DFT results

Cr4HfMo (space group F-43m, No. 216)
functional: r2SCAN
reflectance at 450 nm: 63 %
reflectance at 550 nm: 66 %
reflectance at 633 nm: 65 %
reflectance at 650 nm: 65 %

AlLiPt2Sr2 (space group Ibam, No. 72)
functional: r2SCAN
reflectance at 450 nm: 37 %
reflectance at 550 nm: 60 %
reflectance at 633 nm: 62 %
reflectance at 650 nm: 62 %